DFT results

1. pristine Co(0001), surface Co atom (bonded to 9 Co, and to Cl of the adsorbate; 0.1 Å above the adsorbate-free surface's top heavy atom; one of 3 alike) beside the adsorbed product of the step MoO2Cl2 → MoO2Cl* + Cl*, at a coverage of 1.19/nm²: r2SCAN ΔSCF on r2SCAN+rVV10 geometries (remark: its lab check passed, but had no case like this; its calibration, in a metal, may not carry over; the product may have lower forms; about the mean of a spin-split line) core-level Co 2p3/2 binding energy (from the Fermi level, calibrated to one measured line) 778.26 eV